Calculations on the S_O–Sc_Hf pair in monoclinic hafnia (charge 0, spin 1/2, on the O site with 3 Hf at a mean 2.08 Å, about C1 symmetry, nucleus: Hf with 6 O at 2.07 to 2.19 Å and 1 S at 2.44 Å, 2.44 Å from the atom with the most spin) with DD-PBE0 on HSE06 geometries (remark: this charge is never the stable one) yield a spin-up minus spin-down electron count in the atom's Voronoi cell of -0.001 electrons. Calculations on the C_N–Mg_B pair in cubic boron nitride (lowest-energy configuration for each charge state) with hybrid DFT (HSE06) (remark: not checked against measurements) yield an Ω_rel for q = -1 with E_F at the valence-band maximum of 11.7 Å3, a trace of the relaxation volume tensor for q = -1, E_F at the CBM of 11.1 Å3, a rate of change of the formation energy with equibiaxial tensile strain in (001), charge -1, Fermi level at the top of the valence band of -459 meV/%, a strain sensitivity of the defect formation energy under [110] uniaxial tensile stress, signed minimum over orientations (q = -1, Fermi level at VBM) of -257 meV/% and a maximum strain derivative of the defect formation energy over orientations, uniaxial tension along [110], charge state -1, Fermi level at the VBM of -206 meV/%. Calculations on a Zn atom (bonded to 4 O at 1.89 to 2.03 Å) in amorphous indium gallium zinc oxide with an atomic ratio of In:Ga:Zn = 2:1:3 (pristine, quenched model 5) with LAK on r2SCAN geometries (remark: such values missed their lab check; a learned potential made the glass) yield a ⁶⁷Zn C_Q of -24.5 MHz. Calculations on a shorted capacitor of tetragonal (P4mm) BaTiO3 (001) between Al(001) electrodes (16 cation planes thick, ending in TiO2 below and BaO above, fcc Al strained to fit the film, started as one domain, polarized away from the top interface) with r2SCAN+rVV10 (remark: not checked against measurements; an electrode reconstructed; carriers spilled into the film in r2SCAN+rVV10, so barriers and fields reflect a pinned band edge, not the interface) yield an out-of-plane electric field in the film (negative when opposite to the polarization) of 1.0 MV/cm. With optB86b-vdW on r2SCAN geometries, we obtain for rhodium diffusion via vacancies in vanadium mononitride in P6̄m2, #187 (replacing vanadium, with a vanadium-site vacancy as its partner) (remark: not checked against measurements) a solute–vacancy binding enthalpy at 0 K (positive when the pair is bound) of 0.71 eV. With r2SCAN with half a core hole, we obtain for an O atom (neighbours Ga at 1.82 Å (which has 4 O), Zn at 1.93 Å (4 O), Zn at 1.96 Å (3 O); 2.5 Å from the defect) at an O vacancy (charge 0; the missing O was bonded to 1 Ga and 3 Zn; nearest metals Zn at 1.5 Å, Zn at 1.6 Å, Zn at 1.6 Å, Ga at 2.6 Å and Zn at 3.2 Å) in amorphous Ga-Zn-O with Ga:Zn = 1:5 (broadening width 1 eV, energies corrected to reproduce the experimental peak in ZnO) (remark: not checked against measurements; a learned potential made the glass) a cross section at the 1st of 2 maxima in the O K-edge NEXAFS spectrum of 0.95 Mb and an O K-edge XANES peak height (absolute cross section, 2nd of 2 peaks) of 0.59 Mb. Calculations on Ru_Al in wurtzite aluminum nitride in P6₃mc, #186 (charge +2, spin 1/2, about Cs symmetry, nucleus: Al with 4 N at 1.86 to 1.96 Å, 3.18 Å from the atom with the most spin, mean of 2 alike) with PBEsol on HSE06 geometries yield an aluminum-27 nuclear quadrupole coupling eQV_zz/h of 8.11 MHz and a spin-up minus spin-down electron count in the atom's Voronoi cell of 0.010 electrons. With LAK on r2SCAN geometries, we obtain for a Ga atom (bonded to 4 O; 3.35 Å from the defect) at interstitial H (charge -1; as H on metal; nearest metals In at 1.8 Å, In at 1.9 Å, In at 3.1 Å, In at 3.3 Å and Ga at 3.4 Å) in amorphous indium gallium zinc oxide with an atomic ratio of In:Ga:Zn = 3:1:1 (remark: such values missed their lab check; a learned potential made the glass; usually not the lowest form at this charge) a ⁷¹Ga QCC (C_Q) of 12.8 MHz. Calculations on the reaction Ta((CH3)3CN)(N(CH3)2)3(g) + 2 SiH2Cl2(g) → TaSi2(s) + CH3C(CH2)CH3(g) + 2 CH3NCH2(g) + 2 HCN(g) + 7/2 H2(g) + 4 HCl(g) with optB88-vdW//rev-vdW-DF2 (remark: this method missed its lab check, putting depositions too far uphill) yield an electronic energy of reaction of 10.10 eV, a Gibbs free energy of reaction at 200 °C and 1 bar partial pressure of each gas of 2.67 eV, a Gibbs free energy of reaction at 300 °C and 1 bar partial pressure of each gas of 1.37 eV and a Gibbs free energy of reaction at 400 °C and 1 bar partial pressure of each gas of 0.05 eV. Calculations on the surface step Al(CH₃)₂* → Al(CH₃)* + CH₃* on aluminum/copper-terminated θ-CuAl₂(101) with rev-vdW-DF2 (remark: this method missed its lab check) yield an activation energy from the adsorbed reactant of 0.50 eV. With HISS, we obtain for Al on Si's site near the interface of SiO2 on the polar faces of 4H-SiC (1.4 Å into the 4H-SiC from interface 2, the C face, (000-1), of 4H-SiC against SiO2, at a site bonded to 4 C) (remark: one site in one model; shallow levels aren't counted) a stable charge state in the p-type limit (E_F at the top of the 4H-SiC valence band) of 0.00 e and a stable charge state at the CBM of 4H-SiC of -1 e. Calculations on GaN(10-10), with one F on each top Ga and one H on each top N, after replacing 4.1 N per nm² by 3 F each (0.99 nm² cell) with r2SCAN+rVV10 yield a vacuum level offset between the modified and unmodified surfaces (modified minus unmodified), referenced to the bulk-like region of the slab of 1.27 eV. With r2SCAN+rVV10//rev-vdW-DF2, we obtain for the reaction CH3CH(CH3)OH* → CH3C(CH3)OH* + H* on Ru(0001) precovered with 2.0 CH2CHCHCH2 per nm² (1.02 nm² cell) (remark: the same calculation in rev-vdW-DF2 missed its lab check on clean surfaces' barriers) an activation energy from the adsorbed reactant of 0.89 eV and a ΔE_a,app (covered − clean), with gas-phase reference states of 0.39 eV. Calculations on Cl at a vacancy trap on the N sublattice of tantalum mononitride in P6̄m2, #187 (Cl coordination: 6 Ta + 8 N) with DFT (r2SCAN) (remark: rough, from a coarse k-mesh) yield a V_rel of 8.8 Å3. With DFT (r2SCAN), we obtain for Sn_Ti in a-TiB₂ (avg. over sites) (remark: not checked against measurements; a learned potential made the glass; some hops differ from the host atom's; sites were chosen for an easy hop of the host's atom) a dopant–vacancy pair binding energy, adjacent Ti vacancy, positive if attractive of 0.48 eV. With DD-r2SCAN, we obtain for N on Ge's site next to interstitial O in diamond-cubic Ge in Fd-3m (net spin 0 μB at charge +1 and 1 μB at charge 0) (remark: such barriers missed their lab check, and real ones can be far lower) a classical barrier to hole trapping by the defect in charge state 0, from configuration-coordinate curves of 0.08 eV and a nonradiative hole capture barrier in the Marcus approximation, charge state 0 before capture of 0.02 eV. With RPBE//rev-vdW-DF2, we obtain for the reaction SiH3Cl* → SiH2Cl* + H* on Si-terminated PtSi(011) (axes b < a < c) precovered with 3.8 CH3 per nm² (1.58 nm² cell) (remark: not checked against measurements) a reaction energy with each species adsorbed separately of -1.22 eV. Calculations on the Si dangling bond backed by N_2O, with added F, in the interface region of Si₂N₂O on a Si(001) substrate (in the amorphous Si₂N₂O, 3.5 Å away from interface 1) with hybrid DFT (HSE06) (remark: one site in one model; the site was built around H, so may be tight; a lower structure may be missing; not checked against measurements) yield a ΔE_pass (molecular F₂ reference, E_F at Si midgap, negative if exothermic) of -5.82 eV and a ΔE_pass (from HF, 1/2 H₂ released, E_F at Si midgap, negative if exothermic) of -2.91 eV. Calculations on a metal with a share of the trapped electrons at an O vacancy holding one H (charge -1; with two electrons trapped on metals) in InGaZnO₄ (amorphous, low density, 5.24 g/cm³) with r2SCAN ΔSCF (remark: not checked against measurements; a learned potential made the glass; without the cell's charged background, about 0.2 eV higher per unit of positive charge; some sites may ionize in a larger cell; most sites are probably less stable than at charge +1) yield a mean Ga 2p core-level binding-energy shift over 11 Ga sites (relative to the Ga mean in the defect-free film) of -0.55 eV, a minimum Ga 2p core-level binding-energy shift over 11 Ga sites (relative to the Ga mean in the defect-free film) of -0.92 eV, a Ga 2p BE shift vs. the defect-free film's Ga mean (highest of 11 sites occupied by Ga) of -0.03 eV, a mean Zn 2p core-level binding-energy shift over 11 Zn sites (relative to the Zn mean in the defect-free film) of 0.01 eV, a minimum Zn 2p core-level binding-energy shift over 11 Zn sites (relative to the Zn mean in the defect-free film) of -0.54 eV and a Zn 2p BE shift vs. the defect-free film's Zn mean (highest of 11 sites occupied by Zn) of 0.62 eV. With PBEsol on HSE06 geometries, we obtain for the Ge_Y–Si_Y pair in cubic yttria in Ia3̄, #206 (charge +1, spin 1/2, on the Y site with 6 O at a mean 2.28 Å and the Y site with 6 O at a mean 2.28 Å, about C1 symmetry, nucleus: Y with 6 O at 2.25 to 2.37 Å, 3.79 Å from the atom with the most spin) (remark: this charge is never the stable one; the isotropic part lacks core polarization) an isotropic HFCC of ⁸⁹Y of -8.79 MHz and an Y-89 axial HFCC b (A∥ = a_iso + 2b) of -0.90 MHz. Calculations on NH₄⁺-assisted Si–N cleavage by aqueous HF₂⁻ in the Si(CH₃)₂(NH₂)-NHSiH₃ model of SiCN (with 3 extra water molecules treated explicitly, 1 mol L⁻¹ preassembled etchant, via an associative pathway) with ωB97M-V/SMD//B3LYP-D4 (remark: this method missed its lab check) yield a ΔE_elec of the reactant complex vs. separated reactants of -68.5 kJ/mol, a relative electronic energy of TS1 (Si–F bond forming, separated reactants = 0) of -40.4 kJ/mol, an electronic energy of the first intermediate (adduct) relative to the separated reactants of -91.4 kJ/mol, a second-step (H transfer) transition-state electronic energy relative to the reactants at infinite separation of -52.2 kJ/mol, an electronic energy of the second intermediate (adduct) relative to the isolated reactants of -59.8 kJ/mol and an E_elec(TS3, Si–N cleavage) − ΣE_elec(isolated reactants) of -49.7 kJ/mol. With DFT (r2SCAN), we obtain for an additional B atom in a-WSi₂ (in one cell, at the most stable site, with nearby atoms Si 2.20, W 2.23, Si 2.37, Si 2.37, W 2.39, W 2.41, W 2.45 Å away, without zero-point energy) (remark: not checked against measurements; the glass itself settled at a site, which makes this unsure; a site's energy may be too low, if the glass itself settled; a most stable site has a host atom moved to another place, and a lower one may have been missed; a learned potential made the glass) a per-atom solution energy at the ground-state site, relative to α-rhombohedral boron of -0.23 eV. With r2SCAN molecular dynamics, we obtain for the recoil ejection of SiO2 from the surface of Si₀.₅Ge₀.₅(100)-(2×1) with one H on each dimer atom, then O added at 3.3 per nm² (single trajectory, E_recoil = 16.15 eV, SiO₂ with its bridging ligands kicked collectively along the outward normal, 1 Si–Ge + 1 Si–O + 2 O–Si bonds to the surface, Si depth 2.69 Å below the top atom, cell area 1.22 nm², 0 K, leaving fragment = kicked atoms + ligands still attached − any lost) a restoring force acting on the outgoing fragment, t = 7.64 fs of 7.98 eV/Å, a restoring force acting on the outgoing fragment, t = 16.3 fs of 6.24 eV/Å, a restoring force acting on the outgoing fragment, t = 25.28 fs of 4.41 eV/Å, a restoring force acting on the outgoing fragment, t = 37.28 fs of 3.90 eV/Å, a restoring force acting on the outgoing fragment, t = 50.78 fs of 0.27 eV/Å and a restoring force acting on the outgoing fragment, t = 65.63 fs of 2.26 eV/Å. Calculations on SiClF₃ on Co/Si-terminated CoSi₂(110) with optB88-vdW//rev-vdW-DF2 (remark: the same calculation in rev-vdW-DF2 missed its lab check on binding energies) yield a ΔG_ads (harmonic approximation, 200 °C, 10 Pa) of 0.79 eV, a ΔG_ads (harmonic approximation, 300 °C, 10 Pa) of 1.01 eV and a ΔG_ads (harmonic approximation, 400 °C, 10 Pa) of 1.24 eV.